First-principles data

| Crystal | System | Method | Remark | Result |
|---|---|---|---|---|
| the reaction cyclo[CH(O)CHCH2CH2CHCH]* → chd* + O* on Ir(100) | chd: 1,3-cyclohexadiene | r2SCAN+rVV10//rev-vdW-DF2 | not checked against measurements | ΔE of reaction with adsorbates at infinite separation -0.40 eV |
| elementary step CH$_{2}$CHNH$_{2}$* + * → CHCHNH$_{2}$* + H* on NiAl(100) with Al termination | - | rev-vdW-DF2 | not checked against measurements | ΔE of reaction with adsorbates at infinite separation -0.22 eV |
| surface reaction SiH$_{3}$Br(a) → SiH$_{3}$(a) + Br(a) on the Si termination of HfSi(210) (unit cell axes b < c < a) | - | RPBE//rev-vdW-DF2 | not checked against measurements | ΔE of reaction with adsorbates at infinite separation -0.43 eV |
| N-adatom 2×2 surface of AlN(0001), covered with H | reaction GeH4(g) + H* → GeH3* + H2(g) (exchange with a surface group; the molecule's H atom bonds to the surface group's H atom, and the rest of the molecule stays on the surface) at a surface N adatom, 1.00 nm² cell | HSE06-D3(BJ)//r2SCAN+rVV10 | not checked against measurements; other bonds change too; the product isn't quite the equation's | overall reaction energy, from separated reactants to separated products 2.32 eV; energy of desorption of the gaseous product 0.12 eV |
| CH$_{3}$C(O)$_{2}$CHC(CH$_{2}$)O* + O* -> CH$_{3}$C(O)$_{2}$CHC(CH)O* + OH* on Rh (100) | - | rev-vdW-DF2 | not checked against measurements | ΔE of reaction with adsorbates at infinite separation 0.26 eV |
| reaction Cu(hfac)(cod)* + O* → Cu(hfac)* + cyclo[CH(O)CH2CH2CHCHCH2CH2CH]* on Cu(111) | cod: 1,5-cyclooctadiene, hfac: hexafluoroacetylacetonate | RPBE//rev-vdW-DF2 | this method puts whole depositions too far uphill | ΔE of reaction with adsorbates at infinite separation -0.13 eV |
| dissociation step AlH$_{3}$(N(CH$_{3}$)$_{3}$)(ad) → AlH$_{3}$(ad) + N(CH$_{3}$)$_{3}$(ad) on the Al-terminated Ni$_{2}$Al$_{3}$(10$\bar{1}$1) slab | - | r2SCAN+rVV10//rev-vdW-DF2 | this method puts whole depositions too far uphill | ΔE of reaction with adsorbates at infinite separation 0.12 eV |
| clean Ge(001)-(2×1) surface | reaction InCl3(g) → InCl2* + Cl* (dissociative adsorption; the two halves go to neighbouring atoms of two dimers in one row) at whichever two nearby dimer atoms give the lowest path (bare Ge and bare Ge), 2.56 nm² cell | rev-vdW-DF2//r2SCAN+rVV10 | not checked against measurements; a state with two lone dangling bonds may have a lower, spin-polarized form; other bonds change too | reaction energy from separated reactants to product -2.41 eV |
| sp²-bonded amorphous BN | reaction B-N + HCl → B-Cl + H-N of one molecule with one B-N bond, lowest found in a search over such bonds | rev-vdW-DF2 on r2SCAN+rVV10 geometries | the same calculation in r2SCAN+rVV10 missed its lab check on reaction energies; the glass is a bond-switching model | overall reaction energy from the free gas molecule and guest-free glass to the product (negative if downhill) -2.36 eV |
| reaction CpH* → (Cp)* + H* on Al/Cu-terminated θ-CuAl2(101) | - | RPBE//rev-vdW-DF2 | not checked against measurements | ΔE of reaction with adsorbates at infinite separation -0.43 eV |
| Si(100)-p(2×2), bare, with buckled dimers | reaction SiH(NMe2)3 → SiH(NMe2)2* + NMe2* (dissociative adsorption), 1.18 nm² cell | RPBE//r2SCAN+rVV10 | not checked against measurements; other bonds change too | reaction energy ΔE (separated reactants → product) -1.09 eV |
| the reaction Al(C2H5)3* + RuCl2(CO)3* → Al(C2H5)3Cl* + RuCl(CO)3* on Al/Ru-terminated RuAl(110) | - | rev-vdW-DF2 | this method puts whole depositions too far uphill; a bond is so stretched that an adsorbate may be little more than its pieces | ΔE of reaction with adsorbates at infinite separation 0.10 eV |
| the reaction SiF4* → SiF3* + F* on Si-terminated TaSi2(10-12) precovered with 3.9 Cl per nm² | 1.53 nm² cell | RPBE//rev-vdW-DF2 | not checked against measurements | ΔE of reaction with adsorbates at infinite separation 0.03 eV |
| reaction Ru(dmbd)(CO)3* + O* → Ru(CO)3* + CH3C(CH2)C(CH3)CH2O* on Ru(10-15) | dmbd: 2,3-dimethylbutadiene | rev-vdW-DF2 | this method puts whole depositions too far uphill | ΔE of reaction with adsorbates at infinite separation 0.33 eV |
| reaction SiH3CH3* → CH3* + SiH3* on Ru/Si-terminated CsCl-type RuSi(110) precovered with 8.2 CH3 per nm² | 0.97 nm² cell | r2SCAN+rVV10//rev-vdW-DF2 | not checked against measurements; the surface itself rearranges; the layer rearranges into a higher form than its reference, and a lower one may exist | ΔE of reaction with adsorbates at infinite separation 1.11 eV |
| otherwise clean GaAs(110) | reaction CH3* + H* → CH4(g) (recombinative desorption) at two bonded surface atoms (Ga-CH3 and Bi-H), 1.35 nm² cell | ωB97M-V//r2SCAN+rVV10 | not checked against measurements | E$_{rxn}$ to fully separated products -0.72 eV; reaction energy, final state = products on the surface before desorption -0.93 eV; energy of desorption of the gaseous product 0.21 eV |